{"formula": "(001) CuNi2 surface", "sg": "I4_1/amd", "case": "d_slab = 10.5 Å", "xc": "r2SCAN+rVV10", "magnetic moment per atom [μB/atom]": 0.4}
{"formula": "BaSrCd3Hg", "sg": "R3m", "xc": "PET-OMAD-S (machine-learned potential)", "transverse sound velocity v_t of the polycrystalline aggregate [km/s]": 1.496, "Debye temperature (elastic) [K]": 164.4}
{"formula": "SrInAlGe2", "sg": "P3m1", "xc": "DFT (LDA)", "mean density of states in a window of roughly ±0.2 eV centred on E_F [states/eV per atom]": 0.132}
{"formula": "LaRhGe", "sg": "I41md", "case": "(110) surface, 6.1 Å film", "xc": "HISS+SOC", "remark": "doubtful: it includes the strain energy of another functional's geometry", "surface energy per unit area [J m-2]": 1.0}
{"formula": "CaF8HfLi2", "sg": "I-4", "case": "Hf_{i}^{×}, 24 atoms per supercell, pure elements as reference", "xc": "DFT-HSE06", "defect formation energy [eV]": 5.8}
{"formula": "CuLa2Pd2", "sg": "Immm", "xc": "PET-OMat-S (machine-learned potential)", "E_form [eV/atom]": -0.6}
{"formula": "B3Ca4LuO10", "sg": "Cm", "xc": "DFT-r2SCAN", "cell length a [angstrom]": 8.043, "b-axis length [angstrom]": 15.95, "c [angstrom]": 3.486}
{"formula": "CdCl6IrRb", "sg": "P312", "xc": "DD-RSH-CAM", "theoretical maximum gap around the Fermi energy [eV]": 6.297, "theoretical electronic gap between occupied and empty levels [eV]": 6.297}
{"formula": "K3Li4RbTe4", "sg": "I4mm", "xc": "DFT-HSE06", "effective mass of electrons [m_0]": 0.25}
{"formula": "Ag3Cu2Pd2", "sg": "Cm", "xc": "DFT-r2SCAN", "mean atomic volume [Å^3/atom]": 15}
{"formula": "RhTi5", "sg": "P4/mmm", "case": "W_{Ti} (next to 1 Rh and 12 Ti), substituted fraction x = 1/20", "xc": "DFT-HSE06", "mean density of states in a window of roughly ±0.4 eV centred on E_F [states/eV per atom]": 0.759}
{"formula": "RbNbCl6", "sg": "R-3m", "case": "I substituting for Cl, 1 in 24", "xc": "DFT-PBEsol", "mean separation between the doped site and its nearest neighbour (NN) [angstrom]": 2.655, "relative change in volume per atom [%]": 14.22}